Computed values

heavily manganese-doped GaN (P63mc, 2.78% of the gallium replaced, 1.2×10²¹ dopant atoms/cm³), periodic impurity array (q = 0), undoped r2SCAN latt. params., site sym. 3m, w/o SOC by LAK on r2SCAN geometries (remark: not checked against measurements) → calculated mean energy of the majority-spin Mn d level in the gap above the valence band edge 1.07 eV, calculated onset of the majority-spin Mn d-derived gap states above the VBM 0.85 eV, calculated top of the majority-spin Mn d impurity band in the band gap, measured from the valence band maximum 1.34 eV, occupancy of the majority-spin in-gap Mn d level 67 %, localization on Mn of the majority-spin Mn d level in the gap 54 %